Simulation summary

Compound & Symmetry & Case & Theory & Result & expt. \\
\hline
MgHf2N3I & P4/mmm & - & PET-OMat-S (machine-learned potential) & G_VRH 59.56 GPa; Hill-averaged Young's modulus 152.3 GPa; single-crystal elastic constant C11 293.9 GPa; single-crystal elastic constant C12 115.4 GPa; single-crystal elastic constant C13 41.62 GPa; single-crystal elastic constant C33 141.9 GPa & - \\
cubic aluminum arsenide & - & (110) slab, slab thickness = 6.1 Å & PBE0@PBE & calculated energy band gap 1.58 eV & bulk AlAs (zinc blende, F-43m): band gap 2.2 eV (300 K) \\